| formula | functional | remark | result |
|---|---|---|---|
| Hf<sub>0.51</sub>Al<sub>0.23</sub>Sc<sub>0.18</sub>Zr<sub>0.08</sub>O<sub>1.795</sub> glass | r2SCAN+rVV10 | a learned potential made the glass | gravimetric density 7.089 g cm⁻³; E-modulus 150 GPa; average coordination number of the cations 5.90; average nearest-neighbor bond length 2.055 Å; formation energy -3.63 eV atom⁻¹ |
| In<sub>0.57</sub>Si<sub>0.28</sub>Ge<sub>0.15</sub>O<sub>1.715</sub> glass | r2SCAN with HSE06's shift | a learned potential made the glass | theoretical Tauc bandgap E<sub>g</sub> 3.21 eV; refractive index at a wavelength of 633 nm 1.870 |
| Si<sub>0.65</sub>Mg<sub>0.28</sub>B<sub>0.07</sub>O<sub>1.685</sub> glass | r2SCAN with HSE06's shift | a learned potential made the glass | theoretical Tauc bandgap E<sub>g</sub> 6.41 eV; refractive index at a wavelength of 633 nm 1.530 |
| amorphous Hf59Al41 oxynitride with 17% N | DFT (r2SCAN) | a learned potential made the glass | total dielectric constant (electronic + ionic) 16.9 |
| In<sub>0.67</sub>Zn<sub>0.28</sub>Sn<sub>0.05</sub>O<sub>1.39</sub> glass | r2SCAN with HSE06's shift | a learned potential made the glass | refractive index at a wavelength of 633 nm 2.172 |
| Ta<sub>0.33</sub>Nb<sub>0.3</sub>Ti<sub>0.25</sub>Ga<sub>0.12</sub>O<sub>2.255</sub> glass | r2SCAN with HSE06's shift | a learned potential made the glass | theoretical Tauc bandgap E<sub>g</sub> 4.26 eV; refractive index at a wavelength of 633 nm 2.116 |
| amorphous Zn45Si28Sn15Al12 oxide | r2SCAN with HSE06's shift | a learned potential made the glass | refractive index at a wavelength of 633 nm 1.798 |
| Al<sub>0.37</sub>B<sub>0.37</sub>Si<sub>0.26</sub>O<sub>1.63</sub> glass | r2SCAN with HSE06's shift | a learned potential made the glass | theoretical Tauc bandgap E<sub>g</sub> 6.80 eV; refractive index at a wavelength of 633 nm 1.528 |
| amorphous Ta75Hf25 oxide | r2SCAN+rVV10 | a learned potential made the glass | gravimetric density 8.036 g cm⁻³; E-modulus 107 GPa; average coordination number of the cations 5.93; average nearest-neighbor bond length 2.011 Å; formation energy -3.19 eV atom⁻¹ |
| Ti<sub>0.6</sub>Zr<sub>0.4</sub>O<sub>2</sub> glass | r2SCAN with HSE06's shift | a learned potential made the glass | theoretical Tauc bandgap E<sub>g</sub> 4.12 eV; refractive index at a wavelength of 633 nm 2.338 |
| Ti<sub>0.34</sub>Nb<sub>0.29</sub>Ba<sub>0.21</sub>Zr<sub>0.16</sub>O<sub>1.935</sub> glass | r2SCAN+rVV10 | a learned potential made the glass | gravimetric density 4.758 g cm⁻³; E-modulus 79.2 GPa; average coordination number of the cations 6.31; average nearest-neighbor bond length 2.221 Å; formation energy -3.27 eV atom⁻¹ |
| Ta<sub>0.78</sub>Hf<sub>0.22</sub>O<sub>2.39</sub> glass | DFT (r2SCAN) | a learned potential made the glass | total dielectric constant (electronic + ionic) 18.6 |
| amorphous Hf58Sc23Al19 oxide | DFT (r2SCAN) | a learned potential made the glass | total dielectric constant (electronic + ionic) 16.7 |
| silicon aluminum strontium oxynitride glass (Al/(Si+Al+Sr) = 0.33, Sr/(Si+Al+Sr) = 0.09, N/(N+O) = 0.5) | DFT (r2SCAN) | a learned potential made the glass | total dielectric constant (electronic + ionic) 8.26 |
| amorphous Si74Y17Al9 oxide | DFT (r2SCAN) | a learned potential made the glass | total dielectric constant (electronic + ionic) 6.03 |
| Si<sub>0.42</sub>Nb<sub>0.32</sub>Ge<sub>0.26</sub>O<sub>2.16</sub> glass | r2SCAN with HSE06's shift | a learned potential made the glass | theoretical Tauc bandgap E<sub>g</sub> 4.68 eV; refractive index at a wavelength of 633 nm 1.711 |